Formula; Space group; System; Method; Remark; Shortest Ba–O bond length, q = +2 [angstrom]; Ba dopant offset from the lattice site at q = +2 [angstrom]; Shortest Ba–O bond length, q = 0 [angstrom]; Ba dopant offset from the lattice site at q = 0 [angstrom]
PZT 50/50; R3m; Ba-for-Zr substitution; r2SCAN; this charge state isn't settled; 2.41; 0.73; 2.51; 0.83